Mg2Hg2Te3Se (Fmm2) was studied in PET-MAD-S 1.6 (machine-learned potential), where its modulus of rigidity (Hill average) equals 13.40 GPa, its aggregate Young's modulus Y (VRH) equals 36.15 GPa, its frequency of the highest optical mode at Γ in the computed cell equals 270.6 1/cm, its energy of mixing ΔE_mix (reference states: MgHgTe2 and MgHgSe2, both in space group P-4m2) equals 6.865 meV/atom, its Poisson's ratio (Voigt–Reuss–Hill average) equals 0.348 and its isotropic aggregate V_P equals 3.163 km/s. In5N2As3 (I-4m2) was studied in PET-OMat-S (machine-learned potential), where its modulus of rigidity (Hill average) equals 28.98 GPa, its aggregate Young's modulus Y (VRH) equals 76.07 GPa, its C11 equals 115.8 GPa, its C12 equals 39.52 GPa, its C13 equals 55.27 GPa and its C33 equals 80.76 GPa. Within PBEsol, MgAl2B2O7 (R32) is found to have a modulus of rigidity (Hill average) of 41.04 GPa, an aggregate Young's modulus Y (VRH) of 109.9 GPa, a C11 of 226.9 GPa, a C12 of 76.12 GPa and a C13 of 53.84 GPa. Nb3Ta2Ge (R-3m) was studied in MACE-MPA-0 (machine-learned potential), where its modulus of rigidity (Hill average) equals 74.36 GPa, its aggregate Young's modulus Y (VRH) equals 199.2 GPa, its C11 equals 292.9 GPa, its C12 equals 175.1 GPa, its C13 equals 143.2 GPa and its C33 equals 350.3 GPa. Within PET-MAD-S 1.6 (machine-learned potential), PbAg2SeTe2 (Cmc21) is found to have a modulus of rigidity (Hill average) of 7.08 GPa, an aggregate Young's modulus Y (VRH) of 20.05 GPa, a Poisson's ratio (Voigt–Reuss–Hill average) of 0.416, an isotropic aggregate V_P of 2.766 km/s, a v_t (polycrystal) of 1.050 km/s and a Debye characteristic temperature from elastic data of 111.0 K. Within PET-OMat-S (machine-learned potential), GaZn2Ti3 (P-3m1) (remark: doubtful: the cell is unstable against strain in DFT) is found to have a modulus of rigidity (Hill average) of 32.09 GPa, an aggregate Young's modulus Y (VRH) of 87.94 GPa, a C11 of 207.9 GPa, a C12 of 81.20 GPa, a C13 of 50.15 GPa and a C33 of 237.5 GPa. Within MACE-MPA-0 (machine-learned potential), Sn2CdSrO6 (R3) is found to have a modulus of rigidity (Hill average) of 62.97 GPa, an aggregate Young's modulus Y (VRH) of 163.2 GPa, a C11 of 250.3 GPa, a C12 of 114.5 GPa, a C13 of 81.96 GPa and a C33 of 175.0 GPa. Within PBEsol, Ga7P2As3Sb2 (R3m) is found to have a modulus of rigidity (Hill average) of 38.41 GPa, an aggregate Young's modulus Y (VRH) of 96.37 GPa, a C11 of 120.7 GPa, a C12 of 41.46 GPa, a C13 of 32.36 GPa and a C33 of 135.8 GPa. Within rVV10, WZnS4 (P2/c) is found to have a modulus of rigidity (Hill average) of 19.20 GPa, an aggregate Young's modulus Y (VRH) of 49.37 GPa, a frequency of the highest optical mode at Γ in the computed cell of 432.7 1/cm and a Poisson's ratio (Voigt–Reuss–Hill average) of 0.286. Hg4ZnS2Te3 (R3m) was studied in Stillinger-Weber (force field), where its modulus of rigidity (Hill average) equals 16.70 GPa, its aggregate Young's modulus Y (VRH) equals 45.13 GPa, its C11 equals 71.80 GPa, its C12 equals 39.06 GPa, its C13 equals 38.21 GPa and its C33 equals 81.66 GPa. Within PET-OMAD-S (machine-learned potential), GaB3P2Sb2 (Cmm2) is found to have a modulus of rigidity (Hill average) of 64.05 GPa, an aggregate Young's modulus Y (VRH) of 159.8 GPa, a Poisson's ratio (Voigt–Reuss–Hill average) of 0.247, an empirical Vickers hardness estimate of 9.671 GPa, an isotropic aggregate V_P of 6.101 km/s and a v_t (polycrystal) of 3.535 km/s. Within PET-OMAD-S (machine-learned potential), Pt3AlLa4Ge4 (C2) is found to have a modulus of rigidity (Hill average) of 34.75 GPa, an aggregate Young's modulus Y (VRH) of 92.65 GPa, a frequency of the highest optical mode at Γ in the computed cell of 351.3 1/cm, an energy of mixing ΔE_mix (reference states: LaAlGe and LaPtGe, both in space group I41md) of -19.98 meV/atom, a Poisson's ratio (Voigt–Reuss–Hill average) of 0.333 and an isotropic aggregate V_P of 3.945 km/s.